DFT results

hexagonal InNi3(0001) (space group P63/mmc), 6.2 Å thick film
functional: HSE06
remark: doubtful: it includes the strain energy of another functional's geometry
specific surface energy: 1.25 J/m^2

monoclinic GaNi2S3(010) (space group Cc), 16.2 Å thick film
functional: HSE06
remark: doubtful: it includes the strain energy of another functional's geometry
specific surface energy: 0.36 J/m^2

tetragonal Au4Cu4In(100) (space group I4/m), 12.1 Å thick film
functional: HISS
remark: doubtful: it includes the strain energy of another functional's geometry
specific surface energy: 1.07 J/m^2

cubic AsPtSb(001) (space group P213), 15.6 Å thick film
functional: r2SCAN
specific surface energy: 1.01 J/m^2

rhombohedral AgI5Na4(11-20) (space group R-3m), 8.9 Å thick film
functional: HSE06
specific surface energy: 0.16 J/m^2

SrMgAgZn (space group R3m), (11-20) surface, 7.0 Å film
functional: WC
remark: doubtful: it includes the strain energy of another functional's geometry
specific surface energy: 0.91 J/m^2

tetragonal PtTa8(100) (space group I4/mmm), 9.6 Å thick film
functional: HSE06
remark: doubtful: it includes the strain energy of another functional's geometry
specific surface energy: 3.37 J/m^2

V2Ru2Ga (space group Cmcm), (110) surface, 5.9 Å film
functional: HSE06
remark: doubtful: it includes the strain energy of another functional's geometry
specific surface energy: 2.94 J/m^2

monoclinic Pb4Se5Sn(100) (space group C2/m), 18.6 Å thick film
functional: HSE12
remark: doubtful: it includes the strain energy of another functional's geometry
specific surface energy: 0.32 J/m^2

tetragonal GeHfS(100) (space group P4/nmm), 3.6 Å thick film
functional: HSE06
remark: doubtful: it includes the strain energy of another functional's geometry
specific surface energy: 0.87 J/m^2

orthorhombic FeGeNb(010) (space group Pnma), 7.6 Å thick film
functional: HSE06
remark: doubtful: it includes the strain energy of another functional's geometry
specific surface energy: 0.62 J/m^2

tetragonal Al2RhTa(110) (space group P4/mmm), 12.4 Å thick film
functional: PET-MAD-S 1.6 (machine-learned potential)
specific surface energy: 2.14 J/m^2

monoclinic Nb4Ti(100) (space group C2/m), 13.4 Å thick film
functional: optB88-vdW
specific surface energy: 2.44 J/m^2

hexagonal GaHfNi(10-10) (space group P-62m), 5.9 Å thick film
functional: PBEsol
specific surface energy: 2.47 J/m^2

tetragonal AgPd5Sc4(110) (space group P4/mmm), 7.0 Å thick film
functional: HSE06
remark: doubtful: it includes the strain energy of another functional's geometry
specific surface energy: 1.22 J/m^2

tetragonal Ir3Ni(100) (space group I4/mmm), 3.7 Å thick film
functional: optPBE-vdW
remark: doubtful: it includes the strain energy of another functional's geometry
specific surface energy: 2.76 J/m^2

hexagonal B6CrHf2(10-10) (space group P6/mmm), 18.4 Å thick film
functional: SevenNet-0 (machine-learned potential)
specific surface energy: 2.86 J/m^2

triclinic Cu13Ni2(100) (space group P-1), 8.1 Å thick film
functional: PBEsol
specific surface energy: 2.07 J/m^2

CaRuRhAs2 (space group I-4m2), (100) surface, 4.1 Å film
functional: MS-B86bl
remark: doubtful: it includes the strain energy of another functional's geometry
specific surface energy: 1.23 J/m^2

tetragonal CsH4KPd(100) (space group I-4m2), 12.1 Å thick film
functional: AM05
remark: doubtful: it includes the strain energy of another functional's geometry
specific surface energy: 0.14 J/m^2

Na4InBr5 (space group I4/m), (100) surface, 14.4 Å film
functional: r²SCAN+D4
specific surface energy: 0.21 J/m^2

cubic W (wolfram) (space group Pm-3n), (311) facet, 4.4 Å thick film
functional: CHGNet 0.3.0 (machine-learned potential)
specific surface energy: 2.65 J/m^2
experiment: W (Im-3m): mean surface energy = 2.9 J/m² (crystal-vapor)

tetragonal TaTi2Zn(110) (space group P4/mmm), 6.8 Å thick film
functional: MACE-MPA-0 (machine-learned potential)
remark: doubtful: the cells may differ in a second way, such as a distortion that only some of them made, so their differences needn't come from the stated change
specific surface energy: 1.76 J/m^2

rhombohedral C3Nb2Zr2(11-20) (space group R-3m), 8.0 Å thick film
functional: LDA
remark: doubtful: it includes the strain energy of another functional's geometry
specific surface energy: 3.17 J/m^2